Computed values

Compound & Space group & System & Theory & Remark & Result & experimental value \\
\hline
HfZr$_2$TiN$_2$ & Amm2, no. 38 & - & SCAN & - & density of electronic states g(E) within roughly 0.2 eV on either side of the Fermi level 0.466 states/eV per atom & - \\
FeMnPtAu$_5$ & Pmm2, no. 25 & - & r2SCAN+rVV10 & doubtful: it includes the strain energy of another functional's geometry & ΔH$_f$ -0.1 eV/atom & - \\
CdGa$_2$AsPO$_7$ & R3, no. 146 & - & SevenNet-0+D3(BJ) (machine-learned potential) & without LO-TO splitting & highest Γ-point phonon frequency 890 1/cm & - \\
Pb2MgNSb & P4/mmm & - & SCAN & - & calculated bandgap energy 0.0 eV & - \\
Sr$_2$Mg$_2$SiGe & Ima2, no. 46 & - & PET-OMAD-S (machine-learned potential) & - & average volume per atom 25 Å³/atom & - \\
MgHf2Pt4Zn & R-3m & +1.2% uniaxial strain along [0001] & r2SCAN & - & average volume per atom 17 Å³/atom & - \\
Hg$_3$Zn$_2$Te$_5$ & R$\bar{3}$m, no. 166 & - & WC & - & calculated bandgap energy 0.0 eV & - \\
Cs$_2$PbCl$_2$At$_2$ & I4/mmm, no. 139 & - & r2SCAN & - & hole eff. mass (directional harmonic avg.) 0.843 m₀; arithmetic mean of the Voigt and Reuss shear moduli 6.00 GPa; polycrystalline Young's modulus (Hill) 15.80 GPa; C$_{11}$ 36.59 GPa; C$_{12}$ 8.96 GPa & - \\
SnHg$_2$STe$_2$ & P3m1, no. 156 & - & vdW-DF-cx & - & density of electronic states g(E) within roughly 0.2 eV on either side of the Fermi level 0.044 states/eV per atom & - \\
SeO$_2$ & P2$_1$2$_1$2$_1$, no. 19 & - & HSE06+D3 & - & unit-cell edge length a 4.328 Å; lattice constant c 8.031 Å; calculated density 4.059 g/cc; avg. NN distance r$_{NN}$ 1.670 Å; minimum first-shell coordination distance d$_{min}$ of O 1.615 Å; longest O–neighbour distance in the first coordination sphere 1.842 Å & SeO2 (selenolite, tetragonal, P42/mbc): density = 4.161 g/cm³ (299 K, X-ray diffraction) \\
Sc$_2$Ru$_4$GaZn & P4/mmm, no. 123 & - & PET-MAD-S 1.6 (machine-learned potential) & - & bulk modulus B 171 GPa & - \\
ZrSc5AlAs2 & Amm2 & - & rev-vdW-DF2 & - & density of electronic states g(E) within roughly 0.2 eV on either side of the Fermi level 1.294 states/eV per atom & - \\